Simulation summary

| compound | space group | system | experiment | theory | remark | result |
|---|---|---|---|---|---|---|
| CaBi2 | - | film with its surfaces parallel to the (001) planes, about 9 Å thick, with Ba for the outermost Ca | - | GGA-PBEsol | doubtful | near-Fermi-level density of states (DOS, window half-width ≈ 0.2 eV) 0.442 states/eV per atom |
| GaSbTe3 | R3m, no. 160 | nanosheet, 1 layer | - | PBEsol+D3(BJ) | doubtful | workfunction 4.81 eV |
| AlPN2 | C2/m, no. 12 | nanosheet, 2 layers | - | rev-vdW-DF2 | - | VBM depth below vacuum 5.95 eV |
| W2MoN3 | P-6m2, no. 187 | neutral vacancy on the nitrogen sublattice (V_N) (next to 3 Mo and 3 W), 24-atom cell | - | GGA-PBEsol | - | near-Fermi-level density of states (DOS, window half-width ≈ 0.4 eV) 0.448 states/eV per atom |
| SrLaPd4As4 (010) surface | C2/m, no. 12 | 4.3 Å film | - | GGA-PBEsol | - | workfunction 4.09 eV |
| boron nitride (BN) | P-6m2, no. 187 | nanosheet, 4 layers | BN (cubic, F-43m): electron affinity -0.3 eV | HSE06@PBE | doubtful | electron affinity χ 1.00 eV |
| Li7Sn2 | Cmmm | neutral Li vacancy (site 1 of 6), 36-atom cell | - | GGA-PBE | - | near-Fermi-level density of states (DOS, window half-width ≈ 0.4 eV) 0.191 states/eV per atom |
| ordered Ta0.5Nb0.5Se4 | P422, no. 89 | - | - | SevenNet-0 (machine-learned potential) | - | bulk modulus 26 GPa |
| MgAu2PbSn2 | R3m, no. 160 | bismuth-for-lead substitution (Bi_Pb), 1 in 4 | - | PET-OMat-S (machine-learned potential) | - | substitutional energy 0.15 eV |
| ordered Si0.125Ge0.875 | P-43m, no. 215 | - | - | GGA-PBEsol | doubtful: the k-mesh, or the interpolation on it, may be too coarse | highest phonon frequency at q = 0 for the cell used in the calculation 381.2 cm^-1 |
| TiNiGe | Pnma | (001) surface, 10.5 Å film | - | GGA-PBE | - | workfunction 3.90 eV |
| TiSnSe4 (110) surface | Imma, no. 74 | 5.2 Å film | - | r²SCAN | - | electron affinity χ 5.11 eV |
| Ba3SrSn4O12 | Pmm2, no. 25 | - | - | HSEsol | - | calculated band gap 2.63 eV |
| L12 Ag3In | Pm-3m | neutral Ag-on-In antisite, 32-atom cell | - | DFT-LDA | - | average displacement of first-nearest-neighbor atoms away from the defect site -0.019 Å; maximum host-atom displacement 0.019 Å |
| GeSi2C2Sn (100) surface | Imm2, no. 44 | 9.3 Å film | - | SevenNet-l3i5 (machine-learned potential) | - | surface energy 1.25 J m⁻² |
| TiRuO4 (100) surface | P-421m, no. 113 | 9.3 Å film | - | r²SCAN | - | workfunction 6.48 eV |
| Sr2ZrTiO6 | Fm-3m, no. 225 | - | - | r²SCAN | - | formation energy per atom -3.51 eV atom⁻¹ |
| MgHgSeTe | R3m | neutral Mg-on-Te antisite, 28-atom cell | - | GGA-PBEsol | doubtful | net spin magnetization integrated over the cell 0.050 μ_B |
| Ta3TiZn2Si2 | Fmm2, no. 42 | - | - | AM05 | doubtful: the cell and its end members may not have kept one structure | enthalpy of mixing ΔH_mix from the Pmmm end members Ti2ZnSi and Ta2ZnSi -16.42 meV atom⁻¹ |
| BaMg2P2 (11-20) surface | P-3m1, no. 164 | 8.8 Å film | - | GGA-PBE | - | VBM depth below vacuum 4.04 eV |
| Ni2Cu3Al5 (010) surface | Cm, no. 8 | 4.0 Å film | - | GGA-PBEsol | - | average nearest-neighbor distance 2.413 Å; slab thickness between the outermost nuclei 2.302 Å; separation of the closest pair of atoms 2.382 Å |
| FeB-type titanium monosilicide (100) surface | Pnma, no. 62 | 9.7 Å film | - | GGA-PBEsol | - | workfunction 3.01 eV |
| CuPt-ordered In0.5Al0.5P (11-20) surface | - | 6.0 Å film | - | HSE06@PBE | - | VBM depth below vacuum 5.88 eV |
| Au3CuSn4 | C2/m | (100) surface, 10.8 Å film | - | GGA-PBEsol | - | near-Fermi-level density of states (DOS, window half-width ≈ 0.2 eV) 0.481 states/eV per atom |